When a (001)-oriented tetragonal CaNi4Ge6 surface (I-42m) (13.1 Å thick layer) is calculated with BLYP (remark: doubtful: it includes the strain energy of another functional's geometry), the surface energy is 0.0 J/m².
We ran DFT-r2SCAN on a (001)-oriented cubic Cr4AlTe8 surface (F-43m) (11.1 Å thick layer) and found that its surface energy is 0.3 J/m².
We ran r2SCAN+rVV10 on a (11-20)-oriented trigonal LaScNi2Si2 surface (P-3m1) (6.2 Å thick layer) and found that its surface energy is 1.9 J/m².
We ran PET-OMAD-S (machine-learned potential) on the (100) surface of Ba5Se4Te (Immm) (4.7 Å film) and found that its surface energy is 0.4 J/m².